crystal; space group; method; volume [Å³ per atom]
Ca2TiGeO6; #148; PBEsol; 10.7
HfOsBe2; #38; r2SCAN; 12.3
BaGaO(BO3); #143; PBEsol; 13.8
LaRhSbO; P4/nmm; r2SCAN; 20.2